DFT results

crystal, space group, system, functional, remark, surface energy [J/m2]
AuNb₂(100) surface, "P4/nmm, #129", 5.0 Å thin film, MACE-MPA-0 (machine-learned potential), -, 1.92
CdPb₂S₃(001) surface, "Immm, #71", 18.2 Å thin film, DFT-PBEsol, -, 0.45
Ag₃AuPt₂(0001) surface, "P3̄m1, #164", 7.1 Å thin film, DFT-PBEsol, -, 1.15
Ca3Pd2In3Ge, P-62m, "(10-10) surface, 6.6 Å film", vdW-DF-cx, doubtful: it includes the strain energy of another functional's geometry, 1.11
Cu₂Se₂Sr(112̄0) surface, "P3̄m1, #164", 4.1 Å thin film, hybrid DFT (HSE06), -, 0.35
LaRhIn, P-62m, "(10-10) surface, 6.5 Å film", MS0, doubtful: it includes the strain energy of another functional's geometry, 1.08
LaRhSn2, Cmcm, "(100) surface, 9.0 Å film", HSE12s, doubtful: it includes the strain energy of another functional's geometry, 1.16
orthorhombic perovskite GaO₃Y(001) surface, -, 10.5 Å thin film, hybrid DFT (HSE06), -, 1.44
CoFe₃Ni₆(010) surface, "P2₁/m, #11", 6.0 Å thin film, PET-OMat-S (machine-learned potential), -, 2.08
As₃GaIn₃P(112̄0) surface, "P3m1, #156", 10.5 Å thin film, DFT-PBEsol, -, 0.50
LaMg₂Zn₄(100) surface, "I4/mmm, #139", 10.4 Å thin film, hybrid DFT (HSE06), doubtful: it includes the strain energy of another functional's geometry, 1.00
MgLa2O4, Cmce, "(110) surface, 5.0 Å film", DFT (r2SCAN), -, 1.19
RhTi₂(001) surface, "I4/mmm, #139", 4.8 Å thin film, r²SCAN+D3(BJ)-ATM, -, 2.99
BaCu₂GaS₄(100) surface, "I4̄2m, #121", 15.8 Å thin film, hybrid DFT (HSE06), doubtful: it includes the strain energy of another functional's geometry, 0.32
MgNbTi₂(110) surface, "P4/mmm, #123", 4.7 Å thin film, DFT-PBEsol, -, 1.71
MgLa2, P4/mmm, "(110) surface, 5.3 Å film", DFT-PBEsol, -, 0.84
AsCdGaS(112̄0) surface, "R3m, #160", 16.2 Å thin film, hybrid DFT (HSE06), -, 0.50
La2AlSi, Pmc21, "(010) surface, 12.1 Å film", rev-vdW-DF2, doubtful: it includes the strain energy of another functional's geometry, 1.23
SrAgCrTe3, P21/m, "(010) surface, 6.3 Å film", hybrid DFT (HSE06), doubtful: it includes the strain energy of another functional's geometry, 0.58
Mn3Co, P4/mmm, "(110) surface, 7.9 Å film", MEAM (force field), -, 1.47
Ge₂PbSr₂(100) surface, "Cmmm, #65", 4.0 Å thin film, hybrid DFT (HSE06), doubtful: it includes the strain energy of another functional's geometry, 0.77
AsPd₈Zn₂(001) surface, "Immm, #71", 13.2 Å thin film, PET-OMat-S (machine-learned potential), -, 1.20
AlCu₄(100) surface, "P2₁/m, #11", 8.4 Å thin film, MACE-MPA-0 (machine-learned potential), -, 1.52
BaGaPd₂(010) surface, "Pmmn, #59", 13.9 Å thin film, hybrid DFT (HSE06), doubtful: it includes the strain energy of another functional's geometry, 0.90
AgS₄SrTa(001) surface, "P2₁/m, #11", 7.7 Å thin film, r²SCAN+D3(BJ)-ATM+SOC, -, 0.52
antifluorite Li₂O(311) surface, -, 9.7 Å thin film, hybrid DFT (HSE06), -, 1.59
Sc₄Zn(101) surface, "I4/mmm, #139", 12.7 Å thin film, rev-vdW-DF2, doubtful: it includes the strain energy of another functional's geometry, 1.49
AlHf₂Pt₂Sb(110) surface, "I4̄2d, #122", 4.4 Å thin film, DFT-PBEsol, -, 1.86
Al₆La₂PtSi₄(101̄1) surface, "R3̄m, #166", 10.8 Å thin film, mBEEF, doubtful: it includes the strain energy of another functional's geometry, 1.16
Pt₄Rh(110) surface, "I4/m, #87", 8.7 Å thin film, DFT (LDA), doubtful: it includes the strain energy of another functional's geometry, 2.85
Rh₃V(111) surface, "Pm3̄m, #221", 6.5 Å thin film, DFT-PBEsol, -, 2.67
AlAsGa₂Se₃(010) surface, "Cm, #8", 3.9 Å thin film, DFT-PBEsol, -, 0.41